First-principles data

We ran RPBE on W5 cluster adsorbed on clean ZrN(100) (lowest form found, unreacted with the surface) (remark: the same calculation in r2SCAN+rVV10 missed its lab check; the program warned about an electronic state) and found that its binding energy per atom against isolated adatoms (positive if bound) is 1.96 eV, its energy to detach one atom as an isolated adatom is 2.74 eV, its energy per atom relative to the bulk metal is 2.16 eV, its binding energy per atom against free atoms (positive if bound) is 5.49 eV and its energy to split into adsorbed clusters of 3 and 2 atoms is 3.94 eV.
When H-atom loss on electron ionization of gaseous AsHBr2 (products: AsBr2⁺ + H + 2 e⁻) is calculated with B2GP-PLYP-D3(BJ)//ωB97X-D3(BJ) (remark: not checked against measurements), the thermochemical threshold energy at 0 K is 11.00 eV.
We ran r2SCAN+rVV10 on a rutile cell of 8 TiO2 formula units in which 1 Ga and 1 Ta occupy Ti sites (lowest arrangement found, stress-free, space group Cm) (remark: not checked against measurements) and found that its share of O in the valence band edge is 0.98, its share of Ti in the conduction band edge is 0.87, its share of O in the conduction band edge is 0.07 and its share of Ta in the conduction band edge is 0.05.
We ran ωB97M(2) with measured sublimation enthalpies and rev-vdW-DF2's formation energy of the solid on the reaction 3 Mo(PF3)6(g) + 2 SiH2I2(g) → Mo3Si(s) + SiI4(g) + 18 PF3(g) + 2 H2(g) (remark: the same calculation in ωB97M-V missed its lab check) and found that its reaction enthalpy at 298 K is 7.62 eV.
When the Ti_i defect in titanium monosilicide (TiSi) (No. 62) (Ti-Ti dumbbell on Ti's site, lowest such form found) is calculated with r2SCAN + dilute-defect thermodynamics (remark: not checked against measurements; uses lower magnetic states in which it wasn't relaxed), the effective (Arrhenius) formation energy at 300 °C (stoichiometric crystal) is 6.12 eV, the effective (Arrhenius) formation energy at 300 °C (0.2 at.% excess Si) is 7.97 eV and the effective (Arrhenius) formation energy at 300 °C (0.2 at.% excess Ti) is 4.43 eV.
When two-layer PtSe2 with antiparallel alignment and atomic planes ordered AbC AcB from bottom to top (at +2% biaxial strain, sites lettered from the bottom, anions in capitals) is calculated with optB86b-vdW (remark: not checked against measurements; sensitive to the choice of valence shells), the interlayer spacing between the facing atomic planes is 2.743 Å.
When an In atom (bonded to 6 O at 2.07 to 2.40 Å) in In2O3 (amorphous) (defect-free, quenched sample 2) is calculated with LAK on r2SCAN geometries (remark: such values missed their lab check, which had only other elements; a learned potential made the glass; the sign means little, as η is near 1), the quadrupole coupling C_Q of ¹¹⁵In is 159 MHz.
We ran CCSD(T)//ωB97X-D3(BJ) on the gas-phase silylation InCl3 + Si2H6 → In(SiH3)Cl2 + SiH3Cl (remark: not checked against measurements) and found that its reaction enthalpy at 298 K is -32.2 kJ/mol.
We ran PBEsol on the band of the Si-N stretch of NH2 bonded to Si (mixed with the motion of the slab's own bonds; one mode per cell) at the reacting site before the step N-H* + SiMe3(NMe2) → N-SiMe3* + HNMe2 on NH2/H-terminated Si(100)-(2×1) (one of each per dimer, all NH2 on the same side of the dimer row) (1.2 nm² cell) and found that its mean length of the stretching bonds is 1.751 Å.
When hafnium replacing aluminum at the 60-degree (1/2)⟨110⟩ dislocation in aluminum (Al) (No. 225) (Burgers vector 1/2⟨110⟩, line along ⟨110⟩, glide plane (111), one defect per 8.5 Å of line) is calculated with RPBE on PBEsol geometries (remark: the same calculation in r2SCAN missed its lab check), the binding energy to the dislocation (positive if they attract) is 0.15 eV.
We ran r2SCAN ΔSCF on r2SCAN+rVV10 geometries on an F atom (bonded to C; F-C 1.36 Å; one of 4 alike) of intact adsorbed hexafluorobutadiene on pristine Cu(111) (coverage 1.14 per nm²) (remark: not checked against measurements) and found that its core-level F 1s binding-energy shift (relative to F bonded to C in gaseous C4F6, 1.31 Å from its heavy neighbour, after adding the adsorbate-free surface's work function) is -4.11 eV, its initial-state part of the F 1s shift (relative to F bonded to C in gaseous C4F6, 1.31 Å from its heavy neighbour, after adding the adsorbate-free surface's work function) is -1.50 eV and its final-state (screening) part of the F 1s shift (relative to F bonded to C in gaseous C4F6, 1.31 Å from its heavy neighbour, after adding the adsorbate-free surface's work function) is -2.61 eV.
We ran rev-vdW-DF2 on HCO(ads) → CO(ads) + H(ads) on the Rh(111) surface and found that its C-H distance in the transition state (breaking bond) is 1.19 Å, its magnitude of the transition state's imaginary frequency (rigid slab) is 391 cm-1, its net Bader charge on the adsorbate in the transition state is -0.38 e and its zero-point correction to the forward barrier is -0.09 eV.